{"formula": "Ta10CoCu", "sg": "C2/m, monoclinic", "xc": "LDA", "remark": "doubtful: it includes the strain energy of another functional's geometry", "formation energy referenced to the Cmmm phases of Ta5Cu and Ta5Co [meV atom⁻¹]": -0.774}